We ran r2SCAN + spin-orbit coupling on GeKO4Rh in Imma, orthorhombic and found that its magnitude of the valence-band spin splitting is 0.00 meV, its valence-band spin-splitting coefficient α is 0.00 eV Å, its SOC-induced conduction-band spin splitting is 0.00 meV and its CB spin-splitting coefficient α is 0.00 eV Å.

When Rb2Mg3SiAs4 in C222 is calculated with r2SCAN + spin-orbit coupling, the magnitude of the valence-band spin splitting is 20 meV, the valence-band spin-splitting coefficient α is 0.13 eV Å and the SOC-induced conduction-band spin splitting is 1 meV.

We ran r2SCAN + spin-orbit coupling on CsCu3S2 in P-3m1, trigonal and found that its magnitude of the valence-band spin splitting is 0.00 meV, its valence-band spin-splitting coefficient α is 0.00 eV Å, its SOC-induced conduction-band spin splitting is 0.00 meV and its CB spin-splitting coefficient α is 0.00 eV Å.

When AuCs2S4Ta in Fddd, orthorhombic is calculated with r2SCAN + spin-orbit coupling, the magnitude of the valence-band spin splitting is 0.00 meV, the valence-band spin-splitting coefficient α is 0.00 eV Å, the SOC-induced conduction-band spin splitting is 0.00 meV and the CB spin-splitting coefficient α is 0.00 eV Å.